Compound; System; Theory; Remark; BE(C 1s) relative to E_vac of the surface prior to adsorption (single-line experimental calibration) [eV]
SiO2(101) (α-cristobalite, single SiOH: 4.9 nm⁻²); "C atom (in C4H10AlO4; bonded to 3 H and C; one of 2 alike) of the adsorbed product of the step O-AlMe(OiPr)* + O3 → O-Al(OiPr)(CH2-OOOH)* (earlier: AlMe2(OiPr) monomer binds at O-H and loses Me as CH4), surface coverage 0.61 nm⁻²"; HSE06 ΔSCF on r2SCAN+rVV10 geometries; "its lab check passed, but had no case like this; the product may have lower forms"; 289.98